Simulation summary

[PET-OMAD-S (machine-learned potential)] HfW3Si4 (Pmm2) (remark: without LO-TO splitting): top optical phonon = 443 cm-1
[DFT (PBEsol)] MgZn7O8 (Cm), +3% [100] uniaxial strain: longest distance from Mg to its first shell of neighbours = 1.989 Å, mean transverse strain = -1.023 %
[DFT (PBEsol)] Li2VBiO6 (R3), -1% isotropic strain within the (0001) plane: strain normal to the (0001) plane = 0.374 %
[DFT-LDA] FeZnO2 (P4mm) (remark: doubtful): net moment = 0.64 μB/atom
[optB88-vdW] PbSiCTe (R3m): calculated band gap = 0.16 eV
[GW (G0W0 from PBEsol)] RbLiSO (P3m1): calculated smallest direct gap = 2.758 eV
[PET-OMAD-S (machine-learned potential)] thortveitite-type indium pyrosilicate, +2.25% isotropic strain within the (100) plane: energy relative to the unstrained cell = 8.234 meV/atom, mean in-plane stress, positive in tension = 4.802 GPa
[SCAN] LaCo2Si (R-3m) (remark: doubtful: it includes the strain energy of another functional's geometry): energy of formation = -0.38 eV/atom
[r2SCAN+D3(BJ)] WZrS3Se (P3m1), -1.2% isotropic strain within the (0001) plane: energy relative to the unstrained cell = 4.448 meV/atom, mean in-plane stress, positive in tension = -2.891 GPa
[DFT (PBEsol)] CuMoN2 (P63/mmc) (remark: doubtful): net moment = 0.15 μB/atom
[DFT (PBE)] Ti4CN3 (Cmmm), +1.6% [001] uniaxial strain: calculated band gap = 0.00 eV
[WC] W3Mn3Pt2 (P-6m2): density of states within about 0.2 eV of the Fermi level = 0.942 states/eV per atom